Computed values

## intermetallic RbK₄Bi₂ (R3̄m)
r²SCAN+rVV10 results
highest Bi-209 NQR transition frequency: 175.91 MHz

## Rb<sub>4</sub>NaBi<sub>2</sub> (#166)
r²SCAN+rVV10 results
highest Bi-209 NQR transition frequency: 187.19 MHz

## LaBi<sub>2</sub>O<sub>4</sub>Cl (#123)
r²SCAN+rVV10 results
highest Bi-209 NQR transition frequency: 35.22 MHz

## BiZrCl<sub>6</sub> (#87)
r²SCAN+D4 results
highest Bi-209 NQR transition frequency: 238.1 MHz